First-principles data

Calculations on CuPdSbS₃ [P2₁2₁2₁] (temperature: 600, carriers: holes, doping: 19) with DFT (r2SCAN) yield a hole drift mobility along the second-best axis at T = 600 K from AMSET of 10 cm²/(V s), a Fröhlich scattering fraction for holes in the impurity-free crystal at 600 K of 92 %, an inverse hole lifetime due to polar phonons in the impurity-free crystal at 600 K of 118.2 per ps, an AMSET carrier mobility at a p-type doping level of 10¹⁹ cm⁻³ and T = 600 K of 9 cm²/(V s), an electrical conductivity σ computed with AMSET for 10¹⁹ cm⁻³ hole doping at 600 K of 15 S/cm and a maximum p-type power factor along the best axis at 600 K from AMSET of 15.3 μW/(cm K²).
Calculations on ordered CuAlTe₀.₅S₁.₅ [C2] (temperature: 600, carriers: holes, doping: 19) with DFT (r2SCAN) yield a hole drift mobility along the second-best axis at T = 600 K from AMSET of 9 cm²/(V s), a Fröhlich scattering fraction for holes in the impurity-free crystal at 600 K of 96 %, an inverse hole lifetime due to polar phonons in the impurity-free crystal at 600 K of 110.7 per ps, an AMSET carrier mobility at a p-type doping level of 10¹⁹ cm⁻³ and T = 600 K of 6 cm²/(V s), an electrical conductivity σ computed with AMSET for 10¹⁹ cm⁻³ hole doping at 600 K of 10 S/cm and a maximum p-type power factor along the best axis at 600 K from AMSET of 12.2 μW/(cm K²).